First-principles data

monoclinic ZrO2 (P2_1/c, no. 14), H_i–Al_Zr pair, charge +1, spin 1/2, about C1 symmetry, nucleus: Zr with 7 O at 2.02 to 2.33 Å, 2.14 Å from the atom with the most spin | r2SCAN on HSE06 geometries (remark: a lower, rearranged state exists; the isotropic part lacks core polarization; in a test radical the isotropic part was over 25% off the all-electron value) | anisotropic component (A∥ − A_iso)/2 of the ⁹¹Zr hyperfine tensor: -0.32 MHz
fully strained Si0.5Ge0.5 on Si(001), Si atom (bonded to 2 Si at 2.36 to 2.48 Å and 1 Ge at 2.39 Å; 2.1 Å from the defect's centre; 6.3 Å into the Si0.5Ge0.5 from the interface) at a Si vacancy (charge 0; 7.7 Å into the Si0.5Ge0.5 from the interface) in a stack | r2SCAN ΔSCF on HSE06 geometries (remark: atoms' shifts narrowly missed their lab check; one small model of the interface; the frozen core made Si's shifts 12% too large in test molecules) | Si 2p XPS chemical shift relative to the average binding energy inside defect-free Si0.5Ge0.5: -0.01 eV
(111) face of bare silver, ordered monolayer of the phosphonic acid C11H23O3P (R-PO(OH)2 → RPO3H* + ½ H2, R = undec-10-enyl), 3.97 molecules per square nanometre, with 2 in the computational cell | rev-vdW-DF2 (remark: this kind of calculation missed its lab check; such tilts were far too large) | mean polar angle of the tail axes w.r.t. the surface normal: 44 °
HfO2 (Pca21), Al on Hf's site next to Sc on Hf's site, charge -1, spin 1/2, about C1 symmetry, nucleus: Hf with 7 O at 2.03 to 2.29 Å, 2.29 Å from the atom with the most spin | HSE06 (remark: this charge is never the stable one; the electron may be partly the host's own) | atomic spin population (Voronoi partitioning): -0.007 electrons | atomic d spin population ρd (PAW sphere): -0.006 electrons
gaseous Mg(iPr-amd), name: (N,N'-diisopropylacetamidinato)magnesium | G0W0@ωB97X-D3(BJ)//ωB97X-D3(BJ) (remark: not checked against measurements) | electron binding energy of occupied level 25, numbered downward from the highest with degenerate levels taken together: 26.6 eV | electron binding energy of occupied level 26, numbered downward from the highest with degenerate levels taken together: 28.7 eV
Ir (Fm-3m), solute W on the (111) surface, unreconstructed, with the B step (close-packed, with a triangular microfacet), on the vicinal (332) surface with terraces 12.5 Å wide, one W per 8.1 Å of step, with W attached to the step as an adatom | PBEsol | z − z(unrelaxed step edge): -0.17 angstrom | signed horizontal distance from the ideal, unrelaxed step edge (downhill positive): 2.13 angstrom | minimum W-Ir distance: 2.47 angstrom
(110) face of bare tungsten, ordered monolayer of the carboxylic acid C3H6O2 (R-COOH → RCOO* + ½ H2, R = ethyl) | r2SCAN+rVV10 on rev-vdW-DF2 geometries (remark: not checked against measurements; a small difference, which magnifies errors; at one density or more, a carboxylate has bent over, and binds through its carbon too) | ΔE_rxn per additional molecule for a coverage change from 3.54 to 4.04 nm⁻² (exothermic if negative): -1.8 eV
CH3O on O-precovered Ru(0001) (5.9 O/nm²), slab area 1.02 × 10⁻¹⁴ cm² per cell | optB88-vdW//rev-vdW-DF2 (remark: the same calculation in rev-vdW-DF2 missed its lab check on clean surfaces) | formation energy relative to CH4(g), H2O(g) and H2(g): 0.56 eV | adsorption energy difference from the bare surface (positive if weaker): 0.28 eV